Crystal & Space group & Method & Volume per atom [A^3/atom] \\
\hline
orthorhombic Co6NiRh & No. 38 & r2SCAN & 11.3 \\
hexagonal BaGeSb & No. 187 & r²SCAN+rVV10 & 32.6 \\
cubic BiPd4Sr & No. 216 & r2SCAN & 19.5 \\
SrAu2Bi2 & I4/mmm & r²SCAN+rVV10 & 27.6 \\
orthorhombic Cu5GaPd6 & No. 65 & r2SCAN & 13.3 \\
rhombohedral Se2SrTl2 & No. 166 & r²SCAN+rVV10 & 31.4 \\
RuMo2Se4 & P-1 & r2SCAN & 21.8 \\
monoclinic Ag3F6I2Nb & No. 12 & r2SCAN & 21.1 \\
monoclinic Na3Ni2O6Pt & No. 12 & r²SCAN+U & 10.5 \\
hexagonal AlMg14Si & No. 187 & r2SCAN & 21.3 \\
monoclinic AcFe2O8Rh & No. 10 & r²SCAN+U & 13.3 \\
tetragonal GaMn2Zn & No. 123 & r2SCAN & 14.2 \\
tetragonal AsPd2SbSr & No. 139 & r2SCAN & 21.9 \\
tetragonal Gd2O5Se2Zr2 & No. 139 & r2SCAN & 17.7 \\
orthorhombic B4Fe3Mn & No. 25 & r2SCAN & 8.2 \\
orthorhombic GeNORb & No. 29 & r2SCAN & 16.2 \\
hexagonal BaGa2Ni3 & No. 191 & r2SCAN & 16.5 \\
orthorhombic Ge2Ni8P & No. 71 & r2SCAN & 11.3 \\
trigonal InPt2Te3 & No. 164 & r²SCAN+rVV10 & 24.8 \\
tetragonal Mo5NbW4 & No. 123 & r2SCAN & 15.9 \\
tetragonal AuCoZn2 & No. 123 & r2SCAN & 13.8 \\
monoclinic BrFMn & No. 11 & r²SCAN+U+rVV10 & 20.6 \\
rhombohedral MgRh4Sc3 & No. 166 & r2SCAN & 16.1 \\
rhombohedral Ca3EuI8 & No. 166 & r²SCAN+rVV10 & 41.3 \\
Ba8AuZn2 & C2/m & r2SCAN & 51.3 \\
Cs2KTl3F6 & C2/m & r2SCAN & 23.2 \\
tetragonal Nb3Ti & No. 123 & r2SCAN & 17.8 \\
monoclinic LaO6RhTi & No. 5 & r2SCAN & 12.9 \\
monoclinic Cr3Cu2NbS8 & No. 5 & r2SCAN & 17.6 \\
tetragonal Pt2Sb2Sr & No. 129 & r2SCAN & 23.4 \\
tetragonal InPu & No. 123 & r2SCAN & 26.0 \\
hexagonal Al6Ba2Sr3 & No. 187 & r2SCAN & 30.3 \\